Q: What does r2SCAN give for CsAgO (space group I4/mmm, No. 139)?
A: The formation energy from the elements is -0.87 eV per atom.

Q: What does r²SCAN+rVV10 give for Ta2NiAs (space group P2_1/m, No. 11)?
A: The bulk modulus is 231 GPa.

Q: What does HSE06 give for BaSb2O6 (space group P-31m, No. 162)?
A: The theoretical E_g^dir is 5.01 eV, the theoretical band gap in the presence of spin-orbit coupling is 4.93 eV, the ρ_calc is 5.58 g/cm³ and the decomposition energy ΔE_d (compound minus competing phases) is -181 meV per atom.

Task: estimate the r²SCAN+rVV10 result for Cu2MgGeSe4 (space group I-42m, No. 121).
Answer: theoretical Kane energy at the minimum direct band gap 2.56 eV

Task: estimate the r2SCAN result for YAuZn4 (space group P-6m2, No. 187).
Answer: ρ_calc 8.77 g/cm³, decomposition energy ΔE_d (compound minus competing phases) 17 meV per atom, atomization energy per atom 2.67 eV per atom and electronic density of states at the Fermi level N(E_F) 0.33 per eV per atom

Task: estimate the r2SCAN result for Cu2MgGeTeSe3 (space group Cm).
Answer: ρ_calc 5.10 g/cm³, decomposition energy ΔE_d (compound minus competing phases) 47 meV per atom and atomization energy per atom 3.41 eV per atom

Task: estimate the r2SCAN result for Sc12Co6Al (space group Im-3).
Answer: formation energy from the elements -0.19 eV per atom

Task: estimate the r2SCAN result for BaY2PdO5 (space group P4/mbm, No. 127).
Answer: theoretical E_g 2.51 eV

Task: estimate the r2SCAN result for the (30-31) surface of Co3GaGe2 (space group P6/mmm).
Answer: vacuum work function 4.54 eV

Q: What does r²SCAN+rVV10 give for RbAgHfTe3 (space group P2_1/m, No. 11)?
A: The G-modulus is 14 GPa and the Young's modulus (Y) is 36 GPa.

Task: estimate the r2SCAN result for Lu2Ru2O7 (space group Fd-3m, No. 227) (remark: the magnetic order is undecided).
Answer: net spin moment 0.00 μ_B/atom

Task: estimate the r2SCAN result for Zn2GaPN4 (space group I-4, No. 82).
Answer: ρ_calc 5.63 g/cm³, decomposition energy ΔE_d (compound minus competing phases) 12 meV per atom and atomization energy per atom 4.14 eV per atom

Task: estimate the isotropic Eliashberg theory in PBEsol result for C14 Laves phase TmRu2.
Answer: superconducting T_c within the isotropic approximation to Eliashberg theory 6.2 K

Task: estimate the r2SCAN result for W5Mo7 (space group P2/m, No. 10).
Answer: ρ_calc 13.98 g/cm³, decomposition energy ΔE_d (compound minus competing phases) 6 meV per atom, atomization energy per atom 6.60 eV per atom and electronic density of states at the Fermi level N(E_F) 0.50 per eV per atom

Task: estimate the Boltzmann equation in r²SCAN, with Te's mass set to 32.1 result for Ga2TeS2 (space group I4_1md, No. 109) (temperature: 300, mass of: Te, mass: 32.1).
Answer: relative coherence contribution to the lattice thermal conductivity at room temperature (BTE, r2SCAN, one element's mass changed) 2.00 %, four-phonon scattering fraction for heat-carrying modes at room temperature from the Boltzmann transport equation with r2SCAN and an altered atomic mass for one element 9.0 %, κ-weighted median phonon MFP at room temperature with mass substitution on one element (Boltzmann transport, r2SCAN meta-GGA) 86.5 nm, r2SCAN phonon thermal conductivity in the a direction at room temperature from Boltzmann transport theory with one element's mass artificially altered 6.36 W/(m·K), κ_l,b (300 K, BTE, r2SCAN, mass substitution on one element) 6.36 W/(m·K) and c-axis lattice thermal conductivity at room temperature from the Boltzmann transport equation in r2SCAN with the atomic mass of one element altered 5.86 W/(m·K)

Task: estimate the HSE06 result for RbNaTiO3 (space group C2/c, No. 15).
Answer: formation energy from the elements -2.52 eV per atom